First-principles data

compound & system & functional & remark & harm. freq. [cm^-1] \\
\hline
SiO$_{2}$(101) (α-cristobalite, 4.9 single silanols/nm²) & band of the Si-O stretch of OH bonded to Si (mixed with the bend of OH bonded to Si; one mode per cell) at the reacting site after the step O-Hf(OMe)3* → O-HfH(OMe)2* + H2C=O (earlier: Hf(OMe)4 monomer binds at O-H and loses OMe as MeOH), supercell cross-section 1.6 nm² & rev-vdW-DF2 & such values missed their lab check in r2SCAN+rVV10; the product may have lower forms & 904 \\